DFT results

compound & symmetry & system & method & remark & surface energy [J/m2] \\
\hline
Nb2CN & P-6m2 & (11-20) face, t_film = 4.5 Å & GGA-PBEsol & - & 3.20 \\
CdHgOSe & Pca2_1 & (100) face, t_film = 10.0 Å & r²SCAN+rVV10 & doubtful: it includes the strain energy of another functional's geometry & 0.53 \\
ErAgTe2 & P-42_1m & (100) face, t_film = 3.5 Å & PET-OMat-S (machine-learned potential) & - & 0.49 \\
SrZn2Ge2 & P4/nmm & (100) surface, 4.3 Å film & r²SCAN & - & 0.81 \\
MgGa2SiN4 & I-42m & (100) face, t_film = 9.1 Å & r²SCAN & - & 3.50 \\
Nb6Cu7 & R-3m & (10-11) face, t_film = 4.2 Å & HSE & doubtful: it includes the strain energy of another functional's geometry & 2.01 \\
YTi2Rh3 & P4/mmm & (101) surface, 8.8 Å film & MS-PBEl & doubtful: it includes the strain energy of another functional's geometry & 2.09 \\
Ag6Cu & R-3 & (11-20) surface, 11.2 Å film & r²SCAN+SOC & doubtful: it includes the strain energy of another functional's geometry & 1.13 \\